Simulation summary

detailed balance with unit sticking on RPBE//rev-vdW-DF2 run on atomic I adsorbed on N-terminated ε-TaN(10-11) (remark: the same calculation in rev-vdW-DF2 missed its lab check on binding energies) finished: common logarithm of the desorption rate coefficient k_des in s⁻¹ at 200 °C = -19.7, common logarithm of the desorption rate coefficient k_des in s⁻¹ at 300 °C = -13.8, common logarithm of the desorption rate coefficient k_des in s⁻¹ at 400 °C = -9.7
r2SCAN+rVV10 run on OH-terminated α-cristobalite SiO2(101), 4.9 single SiOH/nm², reaction O-Hf(OMe)3* + H2O + H2O → O-Hf(OH)(OMe)2* + MeOH + H2O (co-reactant's ligand exchange; following O-H* + Hf(OMe)4 → O-Hf(OMe)3* + MeOH; the grafted Hf is bonded to one O and one OH of the surface), slab model with a 1.63 nm² lateral cell (remark: not checked against measurements) finished: E_coads of both molecules before reaction, negative = bound = -1.91 eV, reaction energy from separated reactants to separated products = 0.03 eV, reaction energy from separated reactants to adsorbed products, before desorption = -1.54 eV, E(both gaseous products desorbed) − E(both adsorbed) = 1.57 eV
ωB97M-V/SMD//B3LYP-D4 run on intermediate in the aqueous oxidation of the Si-H bond of Si(SiH3)F2-H (a cluster model of silicon) by peracetic acid, 3 further explicit waters, etchant at 1 mol/L, multistep oxidation; at this point: adduct finished: WBI(Si–H_leaving) = 0.84, IAO partial charge of the central Si = 1.31 e, charge of the departing H atom in the intrinsic atomic orbital basis = -0.21 e, WBI(Si–O, new bond) = 0.43
DFT (PBEsol) run on the coincidence interface of Ir(111) with N-terminated TiN(111), matched at 16:13 surface cells, rotated by 13.9°, TiN strained by 0.8% and 0.8% (remark: not checked against measurements; an idealized interface) finished: energy per unit area to cleave the Ir just behind its interfacial layer = 5.13 J/m2
DFT (PBEsol) run on La-doped polar orthorhombic HfO2 (Pca2₁) with La on 12.5% of cation sites and charge-compensating vacancies on 3.12% of O sites, (001) film, biaxial strain ε = -2%, one quasi-random cation arrangement in a Hf28La4O62 cell (remark: not checked against measurements; the polar phase is strongly distorted) finished: calculated E_gap (counting any defect levels) = 3.86 eV
r2SCAN+SOC run on rock-salt HfN [Fm-3m], r2SCAN structure finished: Sharvin conductance per unit area through the (001) plane = 1.03 ×10¹⁵ S/m², Sharvin conductance per unit area through the (110) plane = 1.12 ×10¹⁵ S/m², Sharvin conductance per unit area through the (111) plane = 1.16 ×10¹⁵ S/m²
B3LYP-D4/C-PCM run on first intermediate in the aqueous oxidation of the In-N bond of In(OH)2(H2O)-NH2 (a cluster model of InN) by Br2, 3 further explicit waters, etchant at 1 mol/L, multistep oxidation; at this point: with the bond whole and no new group other than water on the metal finished: interatomic distance r(In-N) for the bond to the departing group = 2.199 angstrom
HSE06-D3//r2SCAN+rVV10 run on BF3/Si(100)-(2×1)-H (one H bonded to each dimer atom), associative (non-dissociative) adsorption at 0.85 nm⁻² (remark: not checked against measurements) finished: E_slab+ads − E_slab − E_ads,free = -0.19 eV
a collision-limit estimate on ωB97M-V//PBE0-D3(BJ) with Lindemann falloff run on gas-phase reaction CH3CHO → CH3CO + H (remark: not checked against measurements) finished: log10 of the upper-bound first-order rate constant (s⁻¹) at 300 °C under 100 Pa of N2 = -17.6
r2SCAN+rVV10//rev-vdW-DF2 run on splitting of surface-bound NO into adsorbed nitrogen and oxygen atoms on Ni/Si-terminated NiSi(111) (remark: not checked against measurements) finished: reaction energy at infinite separation of the adsorbed species = -2.74 eV
r2SCAN meta-GGA run on P substituting for Co at the Σ5 (310)[001] symmetric tilt grain boundary in fluorite CoSi2, substituting on the most open Co site, one solute atom per 0.89 nm² (remark: not checked against measurements) finished: segregation energy relative to a substitutional site in bulk CoSi2 (negative = favorable segregation) = 0.40 eV
DFT (PBEsol) run on Ruddlesden-Popper Sr2TiO4, (001) film at -1% biaxial strain, space group I4/mmm, the ideal Ruddlesden-Popper cell's axes a ≤ b, single domain at 0 K and fixed strain (remark: the same calculation in r2SCAN+rVV10 missed its lab check) finished: large-signal out-of-plane permittivity over ±1 MV/cm = 21.2, out-of-plane induced polarization at 1 MV/cm = 1.79 μC/cm², out-of-plane energy storage density at 1 MV/cm = 0.89 J/cm³
r2SCAN+rVV10 run on otherwise clean Ge(001)-2×1 with its in-plane lattice constant strained by −1.5%, reaction SiH2* → SiH* + H* (decomposition of an adsorbed fragment; the group's H moves to a surface Ge atom that is two bonds from its site) bridging the two atoms of one dimer (Ge and Ge), slab model with a 2.48 nm² lateral cell finished: length of the newly formed H-Ge bond in the product = 1.54 angstrom
CCSD(T)//ωB97X-D3(BJ) run on gas-phase DEA reaction TaH2Cl3 + e⁻ → TaH2Cl2⁻ + Cl (remark: not checked against measurements) finished: reaction threshold energy from thermochemistry at 0 K = 2.78 eV
scalar-relativistic ωB97M-V run on an isolated pair of neutral Rh and In atoms, lowest electronic state found, relative to the separate atoms (remark: not checked against measurements) finished: potential energy of interaction with the atoms 0.35 Å apart = 8587.8 eV, potential energy of interaction with the atoms 0.4 Å apart = 5901.3 eV, potential energy of interaction with the atoms 0.45 Å apart = 4241.6 eV, potential energy of interaction with the atoms 0.5 Å apart = 3148.3 eV, potential energy of interaction with the atoms 0.6 Å apart = 1798.4 eV, potential energy of interaction with the atoms 0.7 Å apart = 1026.5 eV
r2SCAN-D4//ωB97X-D3(BJ) run on gas-phase dissociative electron attachment e⁻ + SnCl3(NEt2) → SnCl2(NEt2) + Cl⁻ (remark: not checked against measurements) finished: reaction threshold energy from thermochemistry at 0 K = -0.43 eV